Computed values

r²SCAN+rVV10 run on LiMnPa2Se6 (R3, no. 146) finished: net spin moment = 0.00 Bohr magnetons per atom
r2SCAN run on C18Mn13Tb10 (I-43m, no. 217) (remark: 4f moments left out) finished: log-log slope of magnetic moment versus volume = 2.48, bulk modulus (K) = 142 GPa